Computed values

- gaseous TiFCl, name: chlorofluorotitanium: ωB97M-V//ωB97X-D3(BJ) (remark: a ground state's spin is unsure) Ti 4s character of the excess-electron orbital in the relaxed anion 61 %, Ti 3d character of the excess-electron orbital in the relaxed anion 36 %, root-mean-square radius of the excess electron's orbital at the optimized anion geometry 2.1 Å